Computed values

compound & case & method & remark & ¹¹⁵In isotropic hyperfine constant [MHz] & b(¹¹⁵In) (A∥ = a + 2b) [MHz] \\
\hline
cubic In2O3 & Hf-Mg pair (Hf_In–Mg_In), charge +1, spin 1/2, on the In site with 6 O at a mean 2.18 Å and the In site with 6 O at a mean 2.19 Å, about C1 symmetry, nucleus: In with 6 O at 2.12 to 2.32 Å, 4.82 Å from the atom with the most spin & DD-PBE0 on HSE06 geometries & the isotropic part lacks core polarization & -56.3 & 1.54 \\